Computed values

Neutral Sb on the Al site (Sb_Al) (next to 1 P and 3 Sb) in ordered AlP0.4Sb0.6 (Imm2) (30-site supercell, all Δμ = 0 relative to the elemental phases) was studied in HSE06 (remark: doubtful: it includes the strain energy of another functional's geometry), where its formation energy equals 2.38 eV.
Within GGA-PBEsol, a neutral vacant Ge site (Va_Ge) (4-fold site) in PtCa2Ge2 (C2/m) (30-site supercell, all Δμ = 0 relative to the elemental phases) is found to have a formation energy of 1.96 eV.
A neutral Sn-on-Au antisite (site 3 of 3) in Pd7Au6Sn3 (P4/mmm) (32-atom cell, from the pure elements) was studied in GGA-PBEsol, where its formation energy equals 0.02 eV.
A neutral vacant Mg site (Va_Mg) in Zn2Mg2CsAs3 (P-4m2) (32-site supercell, all Δμ = 0 relative to the elemental phases) was studied in LDA (remark: doubtful: it includes the strain energy of another functional's geometry), where its formation energy equals 2.64 eV.
Neutral Mn on the Co site (Mn_Co) in CoMnNbHf (F-43m) (32-site supercell, all Δμ = 0 relative to the elemental phases) was studied in TM (remark: doubtful: it includes the strain energy of another functional's geometry), where its formation energy equals 0.02 eV.
A neutral vacant Al site (Va_Al) in Al2MoTi3 (P-3m1) (54-site supercell, all Δμ = 0 relative to the elemental phases) was studied in HSE06 (remark: doubtful: it includes the strain energy of another functional's geometry), where its formation energy equals 3.15 eV.
Neutral Ga on the Se site (Ga_Se) (site 2 of 4) in Ga8TeSe4S3 (P3m1) (48-site supercell, all Δμ = 0 relative to the elemental phases) was studied in PBEsol+D3(BJ) (remark: doubtful: it includes the strain energy of another functional's geometry), where its formation energy equals 3.12 eV.
A neutral Mg vacancy (site 5 of 5) in Mg15Si (P-6m2) (48-atom cell, Si-rich) was studied in r²SCAN, where its formation energy equals 0.80 eV.
Within rVV10, neutral Te on the S site (Te_S) (site 1 of 4) in SnHfS2Te2 (P3m1) (36-site supercell, all Δμ = 0 relative to the elemental phases) is found to have a formation energy of 1.25 eV.
Within PET-MAD-S 1.6 (machine-learned potential), a neutral vacant Ba site (Va_Ba) (9-fold site) in AlAu2Ba6 (Fmmm) (27-site supercell, all Δμ = 0 relative to the elemental phases) is found to have a formation energy of 1.09 eV.
Within r2SCAN+rVV10, neutral Ir on the Cr site (Ir_Cr) in RhIr2Cr (P4/mmm) (32-site supercell, all Δμ = 0 relative to the elemental phases) is found to have a formation energy of 0.98 eV.
A neutral vacant Zr site (Va_Zr) in Nb2Zr2C3 (R-3m) (28-site supercell, all Δμ = 0 relative to the elemental phases) was studied in r²SCAN, where its formation energy equals 3.70 eV.
A neutral In-on-Sr antisite in SrIn2N2 (P63/mmc) (40-atom cell, from the pure elements) was studied in r²SCAN (remark: doubtful), where its formation energy equals 3.24 eV.
Within rev-vdW-DF2, a neutral vacant Pt site (Va_Pt) (next to 2 Ag and 10 Pt) in AgPt7 (Fm-3m) (32-atom supercell, Ag-rich conditions) (remark: doubtful: it includes the strain energy of another functional's geometry) is found to have a formation energy of 1.30 eV.
A neutral native As interstitial (As_i) in Sc4PAsSb2 (P2/m) (32-site supercell, all Δμ = 0 relative to the elemental phases) was studied in BEEF-vdW (remark: doubtful: it includes the strain energy of another functional's geometry), where its formation energy equals 2.30 eV.
Within N12, a neutral vacant I site (Va_I) (site 2 of 2) in TlMoOI4 (P1) (28-site supercell, all Δμ = 0 relative to the elemental phases) (remark: not the ground state; doubtful: it includes the strain energy of another functional's geometry) is found to have a formation energy of 1.14 eV.
A neutral native Zr interstitial (Zr_i) in IrZrBa (P4/nmm) (24-site supercell, all Δμ = 0 relative to the elemental phases) was studied in SOGGA (remark: doubtful: it includes the strain energy of another functional's geometry), where its formation energy equals 2.41 eV.
Within PBEsol+D3, a neutral vacant Mg site (Va_Mg) (site 4 of 4) in ordered Mg0.8Cd0.2Te (Cm) (30-site supercell, all Δμ = 0 relative to the elemental phases) (remark: doubtful: it includes the strain energy of another functional's geometry) is found to have a formation energy of 4.11 eV.
Within r2SCAN+rVV10, a neutral vacant Cl site (Va_Cl) (site 2 of 3) in WCl4 (C2/m) (40-atom supercell, Cl-rich conditions) is found to have a formation energy of 3.37 eV.
A neutral native F interstitial (F_i) in PdF5 (C2/c) (36-atom supercell, Pd-rich conditions) was studied in PET-OMAD-S (machine-learned potential) (remark: doubtful: it includes the strain energy of another functional's geometry), where its formation energy equals 1.90 eV.
A neutral Si vacancy (next to 2 Ge, 1 Si and 1 Sn) in Sn3Ge4Si5 (P1) (24-atom cell, from the pure elements) was studied in rev-vdW-DF2 (remark: doubtful: it includes the strain energy of another functional's geometry), where its formation energy equals 1.06 eV.
Within BEEF-vdW, a neutral Te vacancy (site 2 of 2) in SrPdTe (P-6m2) (36-atom cell, from the pure elements) (remark: doubtful: it includes the strain energy of another functional's geometry) is found to have a formation energy of 2.56 eV.
A neutral Hf vacancy in HfSnO4 (I-4m2) (30-atom cell, from the pure elements) was studied in LDA (remark: doubtful: it includes the strain energy of another functional's geometry), where its formation energy equals 19.05 eV.
Within r²SCAN, neutral Sc on the Pd site (Sc_Pd) (14-fold site) in Pd4RhSc5 (P4/mmm) (40-site supercell, all Δμ = 0 relative to the elemental phases) (remark: doubtful: a label or description may not fit the structure that was computed) is found to have a formation energy of 2.62 eV.